HSE06 on r2SCAN geometries predicts that CdTe:Na (F-43m, N_Na = 9.0×10²⁰ cm⁻³, 6.25% of Cd sites) (periodic array of neutral dopants, at the undoped r2SCAN+rVV10 lattice, no spin-orbit coupling) (remark: this method missed its lab check) has a calculated ΔE_g (undoped host, same hole density, jellium background) of 0.003 eV, an increase in the optical gap ΔE_g,opt (undoped host, equal hole density in jellium) of 0.398 eV, an optical effective mass of the undoped host with the same number of holes in a jellium background of 0.616 m0 and an unscreened plasma frequency ħω_p (undoped host, same hole density, compensating jellium) of 1.42 eV.

r2SCAN+rVV10 predicts that the reaction Zn-O + HCl → Zn-Cl + H-O of one molecule with one Zn-O bond in non-crystalline InGaZnO4 (at one 1.97 Å bond picked for a low product, with the attacked Zn bonded to 4 O, and the leaving O to 2 Zn and 2 In at angles of 84°, 113° and 166° to the bond) (remark: a learned potential made the glass; other bonds change too; the molecule falls apart with no barrier; the attacked bond doesn't fully break) has a zero-point vibrational energy correction to the reaction energy (isolated molecule and bare glass as reactants) of 0.17 eV.

HSE06 ΔSCF on r2SCAN+rVV10 geometries gives an O atom (in a molecule with no bond to the surface; bonded to H and O; accepting an H bond from O, donating an H bond to O; one of 2 alike) of intact adsorbed H2O2 on Si(100)-(2×1), with one OH and one H on each dimer, and every OH on the same side of the row (coverage 0.85 per nm²) (remark: the surface is metastable, as it has a lower form; at best metastable, as a reacted form is lower; less sure, as electrons probably drifted into a level that the hole pulls down; a charge-transfer final state, so the main line may lie higher) an O 1s binding energy (referenced to the vacuum level of the adsorbate-free surface, calibrated to one measured line) of 537.95 eV.

DD-PBE0 on HSE06 geometries predicts that Al on In's site next to Zn on In's site in bixbyite In2O3 [Ia-3] (charge 0, spin 1/2, on the In site with 6 O at a mean 2.18 Å and the In site with 6 O at a mean 2.19 Å, about C1 symmetry, nucleus: Zn with 4 O at 2.01 to 2.14 Å, part of the defect, 2.65 Å from the atom with the most spin) (remark: a lower, rearranged state exists; the isotropic part lacks core polarization) has a ⁶⁷Zn Fermi contact parameter a of -16.5 MHz and a ⁶⁷Zn dipolar hyperfine coupling T (A∥ = a_iso + 2T) of 1.07 MHz.

r2SCAN gives Co diffusion along the Σ7 (0001) twist grain boundary in hcp Ru (remark: this method missed its lab check) a ΔE_seg (reference: most stable solute site in bulk Ru, negative = segregation favored) of -0.33 eV.

r2SCAN gives H_i defect in amorphous In-Sn oxide, cation ratio In:Sn = 1:1 (charge -1, as a hydroxyl whose O is bonded to Sn at 2.17 Å, In at 2.26 Å, with the next O 1.71 Å from H) (remark: a learned potential made the glass; this method's wavenumbers just missed their lab check) an ω(O-H), harmonic stretch of 3318 cm-1, a bond length d(O-H) of 0.983 Å and a Bader charge of the hydrogen atom of 0.60 e.

rev-vdW-DF2 predicts that the reaction SiH3CH3* → CH3* + SiH3* on Si-terminated TaSi2(10-12) precovered with 7.9 CH3O per nm² (1.53 nm² cell) (remark: this method missed its lab check on clean surfaces' barriers; the surface itself rearranges; the layer rearranges into a lower form than its reference; an adsorbed state may be short-lived; it may split as it lands; the layer has a lower arrangement that the search missed; the barrier may be too high, as the path starts above the reactants' lowest state; counts from the reactant's rearranged layer; the top may be too high, as its layer is in a higher form than the reactant's; the search may have missed a lower arrangement of the layer; may include a further rebuilding of the surface) has an E_TS − E_IS, with the adsorbed reactant as initial state of 3.64 eV.

r2SCAN+rVV10 gives SrZrO3 (perovskite, 8 f.u.) with 1 La-for-Sr and 1 Na-for-Sr substitutions (lowest arrangement found, stress-free, space group Pm) (remark: not checked against measurements) a mean bond distance around Sr of 2.653 Å, a shortest bond distance involving strontium of 2.483 Å, a Sr-site ECoN of 7.7, a greatest distance of any Sr atom from its ideal site of 0.25 Å, a mean bond distance around La of 2.559 Å and a shortest bond distance involving lanthanum of 2.422 Å.